Compound, Symmetry, experiment, Theory, Remark, Result
Ti5Sn2N4, P-6m2, -, r2SCAN, -, mean surface energy of the equilibrium shape 0.66 J/m²; share of the equilibrium shape on its main form of face 63 %; flatness of the equilibrium shape 3.21; elongation of the equilibrium shape 1
RbNbO3, P4mm, -, HSEsol, -, calculated band gap 3.1 eV
Hf4TlC2Bi3, R-3m, -, r2SCAN, -, energy of formation -0.6 eV per atom
wurtzite ZnTe, P63mc, ZnTe (F-43m): formation enthalpy = -30 kcal/mol (298 K), r2SCAN+rVV10, -, energy of formation -0.5 eV per atom
Sc6Pd16Ge7 (331), Fm-3m, -, r2SCAN, -, surface energy 1.4 J/m²
Ta2FeCo3Al2, Pn-3m, -, r2SCAN, -, bulk modulus 205 GPa
Mn3Pd2, Cmcm, -, RPBE, on (001), potential of zero charge in RPBE -0.45 V; double layer's capacitance in RPBE 23.1 μF/cm²
ScZrC, R-3m, -, r2SCAN, -, net moment 0.0 μB per atom
Li2Cu2Al, R-3m, -, r2SCAN, -, net moment 0.0 μB per atom
Ga3AlP4, P-43m, -, r2SCAN, -, density 3.68 g/cm³; energy above competing phases 3 meV/atom; cohesive energy 3.79 eV/atom
ZnIn2GeN4, Pna21, -, a fit to the RPA's screening (on r2SCAN's bands), -, inverse range of the screening 1.35 Å⁻¹
Li4Mg3Zn9In4S20, P1, -, r2SCAN+rVV10, -, density 3.54 g/cm³; energy above competing phases 35 meV/atom; cohesive energy 3.59 eV/atom